Computed values

AM05 predicts that InBNAs (P3m1) has a volume per atom of 14.7 Å³/atom.